Relaxed structures from a DFT study of S on C's site next to S on C's site in C (Fd-3m)

They can include metastable forms, forms that only their symmetry keeps from distorting, and reference structures, such as a clean host or a free molecule. Many lattices were held, and may come from another functional. Learned potentials proposed many of the starting structures, and made any amorphous part.

A supercell with the defect (214 C and 2 S atoms), relaxed in r2SCAN:
216
Lattice="0 0 10.6793 0 -10.6793 0 10.6793 0 0" pbc="T T T"
C 0.442 -10.229 0.443
C 4.009 -10.24 0.446
C 7.57 -10.24 0.446
C 9.341 -8.459 0.443
C 4.151 -6.821 0.417
C 0.422 -6.67 0.429
C 7.57 -6.679 0.446
S 2.203 -4.873 0.412
C 9.333 -4.886 0.436
C 4 -3.091 0.429
C 7.56 -3.112 0.443
C 0.375 -3.045 0.426
C 2.217 -1.323 0.436
C 5.789 -1.331 0.443
C 9.322 -1.313 0.441
C 2.235 -8.463 0.456
C 5.824 -8.494 0.455
C 5.793 -4.905 0.455
C 3.123 -9.356 1.343
C 6.697 -9.366 1.338
C 10.23 -9.348 1.336
C 8.459 -7.568 1.336
C 6.686 -5.793 1.343
C 10.226 -5.774 1.324
C 8.449 -4 1.333
C 3.105 -2.217 1.324
C 6.679 -2.22 1.336
C 10.195 -2.185 1.324
C 1.331 -0.439 1.333
C 4.898 -0.45 1.336
C 8.449 -0.439 1.334
C 1.34 -7.588 1.351
C 4.964 -7.634 1.354
S 3.136 -5.807 1.367
C 4.918 -4.01 1.35
C 1.189 -3.858 1.363
C 2.226 -10.241 2.229
C 5.794 -10.248 2.23
C 9.343 -10.236 2.225
C 0.438 -8.468 2.227
C 4.025 -8.491 2.246
C 7.578 -8.464 2.23
C 5.821 -6.695 2.245
C 9.347 -6.674 2.223
C 0.424 -4.881 2.219
C 7.571 -4.896 2.229
C 2.212 -3.093 2.219
C 5.798 -3.107 2.227
C 9.333 -3.106 2.222
C 0.436 -1.324 2.222
C 4.004 -1.338 2.223
C 7.566 -1.334 2.225
C 2.196 -6.829 2.378
C 4.159 -4.865 2.378
C 1.337 -9.356 3.124
C 4.907 -9.365 3.128
C 8.461 -9.348 3.118
C 6.695 -7.577 3.128
C 10.235 -7.566 3.116
C 1.34 -5.8 3.138
C 8.459 -5.786 3.118
C 3.131 -4.01 3.138
C 6.687 -4.007 3.124
C 10.222 -4.003 3.122
C 1.333 -2.213 3.122
C 4.896 -2.226 3.116
C 8.452 -2.223 3.115
C 6.679 -0.451 3.118
C 3.116 -0.45 3.118
C 10.232 -0.442 3.115
C 3.132 -7.637 3.188
C 4.967 -5.802 3.188
C 0.444 -10.238 4.007
C 4.01 -10.248 4.014
C 7.568 -10.238 4.007
C 2.235 -8.496 4.046
C 5.795 -8.465 4.015
C 9.348 -8.457 4.007
C 0.437 -6.677 4.018
C 4.026 -6.696 4.042
C 7.578 -6.68 4.014
C 2.236 -4.906 4.013
C 5.826 -4.905 4.046
C 9.341 -4.894 4.008
C 0.444 -3.114 4.003
C 4.007 -3.107 4.018
C 7.568 -3.114 4.007
C 2.224 -1.331 4.009
C 5.787 -1.339 4.007
C 9.344 -1.335 4.002
C 3.117 -9.367 4.918
C 6.68 -9.35 4.9
C 10.236 -9.345 4.895
C 1.337 -7.574 4.907
C 4.908 -7.578 4.916
C 8.461 -7.568 4.899
C 3.123 -5.793 4.907
C 6.697 -5.787 4.918
C 10.23 -5.786 4.899
C 1.336 -4.006 4.892
C 4.904 -4.007 4.907
C 8.454 -4.004 4.896
C 3.116 -2.22 4.899
C 6.675 -2.227 4.895
C 10.232 -2.223 4.89
C 4.898 -0.451 4.899
C 1.334 -0.444 4.896
C 8.455 -0.446 4.895
C 2.227 -10.241 5.79
C 5.787 -10.238 5.788
C 9.344 -10.234 5.783
C 0.444 -8.457 5.787
C 4.01 -8.464 5.798
C 7.568 -8.457 5.788
C 2.226 -6.679 5.79
C 5.795 -6.68 5.798
C 9.343 -6.675 5.785
C 0.442 -4.894 5.779
C 4.01 -4.896 5.79
C 7.571 -4.896 5.79
C 2.224 -3.112 5.779
C 5.787 -3.114 5.787
C 9.341 -3.112 5.778
C 0.442 -1.331 5.778
C 4.006 -1.333 5.785
C 7.564 -1.335 5.783
C 1.334 -9.346 6.673
C 4.898 -9.348 6.681
C 8.455 -9.345 6.675
C 3.116 -7.568 6.679
C 6.678 -7.568 6.681
C 10.232 -7.565 6.671
C 1.33 -5.783 6.668
C 4.898 -5.786 6.679
C 8.448 -5.783 6.668
C 3.113 -4 6.668
C 6.676 -4.004 6.673
C 10.224 -3.999 6.661
C 1.329 -2.215 6.661
C 4.896 -2.222 6.671
C 8.451 -2.222 6.671
C 3.113 -0.438 6.668
C 6.675 -0.446 6.675
C 10.232 -0.441 6.671
C 9.322 -4.892 7.541
C 0.432 -3.102 7.542
C 2.222 -1.312 7.541
C 0.442 -10.228 7.56
C 4.005 -10.235 7.563
C 7.564 -10.233 7.564
C 2.224 -8.459 7.56
C 5.787 -8.456 7.568
C 9.344 -8.453 7.563
C 0.435 -6.673 7.552
C 4.004 -6.673 7.567
C 7.565 -6.675 7.563
C 2.216 -4.886 7.552
C 5.789 -4.893 7.56
C 4.003 -3.105 7.552
C 7.558 -3.112 7.56
C 5.783 -1.334 7.563
C 9.339 -1.329 7.558
C 3.115 -9.348 8.45
C 1.332 -7.572 8.441
C 3.104 -5.773 8.446
C 6.678 -5.785 8.45
C 10.193 -5.774 8.412
C 1.314 -3.984 8.416
C 4.902 -4.002 8.441
C 8.441 -3.999 8.444
C 3.104 -2.183 8.412
C 10.224 -2.214 8.444
C 1.329 -0.432 8.444
C 6.675 -9.345 8.456
C 10.232 -9.34 8.452
C 4.895 -7.565 8.456
C 8.451 -7.565 8.452
C 6.671 -2.222 8.452
C 4.895 -0.442 8.452
C 8.451 -0.441 8.452
C 2.224 -10.229 9.341
C 5.787 -10.237 9.343
C 9.34 -10.228 9.34
C 0.444 -8.453 9.343
C 4.006 -8.466 9.337
C 7.567 -8.457 9.343
C 2.209 -6.67 9.32
C 5.797 -6.676 9.337
C 9.333 -6.673 9.334
C 0.372 -4.877 9.271
C 4 -4.879 9.32
C 7.56 -4.893 9.341
C 5.784 -3.113 9.343
C 9.324 -3.102 9.331
C 2.208 -3.042 9.27
C 0.432 -1.314 9.331
C 4.003 -1.323 9.334
C 7.558 -1.331 9.34
C 1.181 -5.814 10.081
C 3.144 -3.85 10.08
C 4.903 -9.355 10.236
C 1.336 -9.341 10.235
C 8.453 -9.346 10.234
C 3.128 -7.586 10.239
C 6.686 -7.573 10.236
C 10.221 -7.572 10.232
C 4.916 -5.798 10.239
C 8.448 -5.783 10.229
C 6.672 -4.006 10.235
C 10.198 -3.984 10.213
C 1.315 -2.188 10.213
C 4.902 -2.212 10.232
C 8.441 -2.215 10.229
C 3.113 -0.439 10.229
C 6.676 -0.443 10.234
C 10.225 -0.432 10.229
